Computed values

Within r2SCAN shifted to the HSE06 gap, BiCuPtS3 in P212121 is found to have a refractive index n (λ → ∞) of 3.83, an electronic part of the relative permittivity (εel) of 14.7, a refractive index at a wavelength of 589 nm of 4.40, a Δn(λ → ∞) of 0.234, a refractive-index anisotropy at 589 nm of 0.279 and a direct-transition absorption onset at α = 1 × 10⁴ cm⁻¹ of 1.41 eV. Within DFT (r2SCAN), Heusler Fe2TiGa is found to have a volumetric mass density of 7.19 g/cc. intermetallic Gd6FeBi2 in P-62m was studied in r2SCAN+rVV10, where its real dielectric function ε1(633 nm) equals 5.7 and its dielectric loss factor ε″ at 633 nm wavelength equals 13. intermetallic CrPt12Sn3 in P4/mmm was studied in DFT (r2SCAN), where its EFG tensor eigenvalue Vzz for Cr equals -1.15 ×10²¹ V/m², its EFG asymmetry (Cr) equals 0.00, its magnitude of the Cr quadrupole coupling constant equals 4.16 MHz and its highest NQR transition frequency for Cr equals 2.08 MHz.